Calculated properties

NaCa2ScO4 (Cmmm) | an optimally tuned hybrid (PBE-based) | offset of the lowest direct gap above the band gap, calculated with the optimally tuned hybrid 0.10 eV | tuned short-range Fock exchange fraction α 28.4 % | position variance ⟨r²⟩ − ⟨r⟩² of the tuning Wannier function 1.13 Å²
MgSc2O4 (Fd-3m) | r2SCAN | mean refractive index change per unit pressure 0.25 10⁻³ per GPa | maximum stress-optic coefficient 3.42 per TPa | largest longitudinal-mode acousto-optic figure of merit 0.22 10⁻¹⁵ s³/kg | maximum n⁷p²/(ρv) for Brillouin scattering 33.6 10⁻⁹ m² s/kg
Tm2SnS5 (Imm2), (010) surface | r2SCAN | surface energy 0.1 J m⁻²
Pr2CdSn4 (Pnma) | r2SCAN | ⟨ε_2^inter⟩ (λ = 800–2500 nm) 47.9 | spectrally averaged (700–1350 nm) volume-normalised absorption of a small nanosphere in water 4.2 μm² per μm³ | spectrally averaged (400–700 nm) volume-normalised absorption of a small nanosphere in water 13.7 μm² per μm³
CaSnTe2 (P4/nmm), carriers: holes | a thermal average over PBEsol's bands (fitted to HSE06's, with spin-orbit coupling) | HSE06 hole conductivity mass m*_cond 0.089 m₀
CdSb2Te4 (R-3m), temperature: 600, bands: hse06, carriers: holes, doping: 19 | strained cells' stresses (r2SCAN+rVV10) | longitudinal modulus used as AMSET input 56 GPa
Po3Se4 (C2/c), start: r²SCAN | G₀W₀@r2SCAN | hot-electron lifetime at 2 eV (G0W0) 4.9 fs | G0W0 electron inelastic scattering length at 2 eV 2.0 nm | G0W0 hole lifetime at 2 eV 5.7 fs | G0W0 hole inelastic mean free path at 2 eV 2.9 nm | G0W0 electron inelastic scattering length at 5 eV 3.9 nm
W2TeSeS2 (Amm2) | r2SCAN+rVV10 | crystal density 8.44 g/cc | decomposition energy (negative if stable) 22 meV per atom | atomization energy per atom 5.31 eV/atom